| formula | system | theory | remark | Cl–Pd(surf) bond length [Å] | height relative to the topmost heavy atom of the surface before adsorption [Å] |
|---|---|---|---|---|---|
| clean (111) surface of palladium | Cl atom (bonded to 3 Pd of the surface) of the adsorbed product of the step WCl5 → WCl4* + Cl*, coverage = 0.95/nm2 | r2SCAN+rVV10 | the product may have lower forms | 2.44 | 1.8 |